| formula | space group | method | remark | energy of mixing from In2GaAlSb4 and In2GaAlAs4 in the Cm structure [meV/atom] |
|---|---|---|---|---|
| monoclinic In2GaAlSb3As | Cm | HSE03 | doubtful: it includes the strain energy of another functional's geometry | 3.622 |
| monoclinic In2GaAlSb2As2 | Cm | r²SCAN | doubtful: it includes the strain energy of another functional's geometry | 21.13 |
| In2GaAlSbAs3 | Cm | r²SCAN | doubtful: it includes the strain energy of another functional's geometry | 36.40 |